Calculated properties

1. free-standing HfO2 slab (parent phase: tetragonal P42/nmc, orientation: (101), cation layers: 6), indexed on a 3.6 × 3.6 × 5.2 Å cell, bare, doped with 1 Ta for Hf and 1 N for O per 45 Å² cell, dopants in the second cation layer: PBEsol on r2SCAN+rVV10 geometries (remark: the same calculation in r2SCAN+rVV10 missed its lab check; includes the doped film's leaving its phase; the doped film is only metastable with the dopants in the middle) segregation energy from the film's middle (negative if favorable) -0.958 eV per Ta